Calculated properties

Q: What does HSE06 on r2SCAN geometries give for an O atom (bonded to 2 In, 1 Ga and 1 Zn; 3.06 Å from the defect) at an O vacancy (charge +2; the missing O was bonded to 2 In and 1 Ga; nearest metals In at 2.1 Å, In at 2.5 Å, Ga at 2.6 Å, Ga at 3.2 Å and Zn at 3.6 Å) in a-InGaZnO4 (low density, 5.53 g/cc) (remark: such values missed their lab check; a learned potential made the glass; includes a lasting rearrangement of the glass)?
A: The quadrupole coupling C_Q of ¹⁷O is -2.66 MHz.